Simulation summary

CaCu<sub>6</sub>As<sub>2</sub> in P4/mmm, neutral B interstitial (B<sub>i</sub>), cell size N<sub>atoms</sub> = 36 / r2SCAN meta-GGA / electronic DOS in a window of about ±0.4 eV centered on the Fermi energy 0.291 states/eV per atom
Sc<sub>4</sub>ZrN<sub>4</sub> in I4/m, (1 0 1)-oriented surface, 11.4 Å thick film / BEEF-vdW (remark: doubtful: it includes the strain energy of another functional's geometry) / surface energy 1.87 J/m²
full-Heusler NbNi<sub>2</sub>Sn, neutral Nb vacancy (V<sub>Nb</sub>), 32-site supercell, all Δμ = 0 relative to the elemental phases / AM05 (remark: doubtful: it includes the strain energy of another functional's geometry) / defect formation energy 0.53 eV
Hf<sub>3</sub>CN<sub>2</sub> in P-1, neutral Hf vacancy (V<sub>Hf</sub>) (site 1 of 4), cell size N<sub>atoms</sub> = 24 / DFT (PBEsol) / electronic DOS in a window of about ±0.4 eV centered on the Fermi energy 0.181 states/eV per atom